Computed values

formula	space group	system	method	work function [eV]	measured
hcp Cu	-	(0001) slab, 8.4-Å-thick slab	r²SCAN	4.80	Cu (phase not stated): work function = 4.48 eV (approximate, surface state affects value, photoelectric threshold)
Ta₂NbGe₃Si₃	C2	(001) slab, 13.3-Å-thick slab	GGA-PBEsol	4.48	-
monoclinic NbTe2	C2/m	(010) surface, 7.2 Å film	GGA-PBE	5.07	-
AgCuNiSn	Pmn2₁	(100) slab, 6.5-Å-thick slab	GGA-PBEsol	4.62	-